According to transition-state theory on HSE06-D3(BJ)//r2SCAN+rVV10, tetrakis(dimethylamido)hafnium adsorbed on a full inhibitor layer of aniline (bound by aniline + OH* → C6H6N* + H2O; 4.6 per nm²), less one molecule per cell, on surface-hydroxylated ($\bar{1}$11)-oriented monoclinic HfO$_{2}$ carrying 2.3 terminally bound and 2.3 bridged OH per nm² (in-plane cell area 1.31 nm²) (remark: not checked against measurements; with estimated vibrations) has a Arrhenius activation energy of molecular desorption (250 °C) of 0.69 eV, a log10 of the rate constant of molecular desorption in s⁻¹ (150 °C) of 10.8 and a log10 of the rate constant of molecular desorption in s⁻¹ (250 °C) of 12.4. According to transition-state theory on HSE06-D3(BJ)//r2SCAN+rVV10, the reaction OMe* + MoOCl4 → Cl* + MoOCl3(OMe) on α-cristobalite SiO2(101) with 4.9 OCH3 per nm² (1.63 nm² cell, gas at 10 Pa) (remark: r2SCAN+rVV10 missed its lab check on sticking probabilities) has a Arrhenius activation energy of the reaction from the adsorbed state (250 °C) of 1.39 eV, a log10 of the rate constant of the reaction from the adsorbed state in s⁻¹ (250 °C) of -1.5, a log10 of the reverse rate constant in s⁻¹ (250 °C) of 1.2 and a log10 of the reaction probability per collision (250 °C) of -12.7. At the transition-state theory on rev-vdW-DF2//r2SCAN+rVV10 level, the reaction [C4H9S]* + NiCp2 → C5H5* + [C4H9S]Ni(C5H5) (NiCp2 = bis(cyclopentadienyl)nickel) at a full inhibitor layer of butanethiol (bound by BuSH → C4H9S* + ½ H2; 5.6 per nm²) on pristine TiN(100) (surface cell area 1.78 nm², p = 10 Pa) (remark: not checked against measurements; from a constrained structure, not a true saddle; the reference layer relaxed to a lower form; with estimated vibrations) shows a Arrhenius activation energy of the reaction from the adsorbed state (250 °C) of 5.53 eV, a log10 of the rate constant of the reaction from the adsorbed state in s⁻¹ (250 °C) of -40.3 and a log10 of the reaction probability per collision (250 °C) of -54.7. At the transition-state theory on rev-vdW-DF2//r2SCAN+rVV10 level, the reaction Ru(tmm)(CO)3 → C7H5O3Ru* + H* (by C-H scission; Ru(tmm)(CO)3 = tricarbonyl(trimethylenemethane)ruthenium) at a full inhibitor layer of butylphosphonic acid (bound by BuPO3H2 → PC4H10O3* + ½ H2; 5.7 per nm²), less one molecule per cell, on Ru(0001) (clean surface) (surface cell area 1.57 nm², p = 10 Pa) (remark: not checked against measurements; assumes that the H is carried off; the reference layer relaxed to a lower form; the top may be a constrained point on the way into the layer; with estimated vibrations) shows a log10 of the net rate per site in s⁻¹, ignoring competing reactions (150 °C) of -23.2, a log10 of the net rate per site in s⁻¹, ignoring competing reactions (250 °C) of -19.0 and a log10 of the net rate per site in s⁻¹, ignoring competing reactions (350 °C) of -16.2.